1. Cd2AlIn3O8 (R-3m): revTPSS (remark: doubtful: it includes the strain energy of another functional's geometry) energy of mixing from CdIn2O4 and CdAl2O4 in the Fd-3m structure 28.25 meV/atom